Simulation summary

SevenNet-0 (machine-learned potential) predicts that Ga5Al3N3Sb3As2 (space group P3m1, trigonal) (remark: doubtful: the cell and its end members may not have kept one structure) has an E_mix (ref. Ga5Al3N3As5 and Ga5Al3N3Sb5, both P3m1) of -5.163 meV per atom.